MgCuO2 (P4mm, #99)
functional: PBE+D3(BJ)
heat of formation: -1.4 eV atom⁻¹